Simulation summary

Crystal & Space group & Case & Method & Result \\
\hline
tetragonal Sc4AlN5 & I4/mmm & - & DFT-r2SCAN & min. optical phonon freq. at Γ (imag. as negative) -125.1 cm^-1 \\
hexagonal NbW3S8 & P-6m2 & uniaxial strain ∥ [0001]: -1% & PBE+D3(BJ) & mean transverse strain ε_trans 0.035 % \\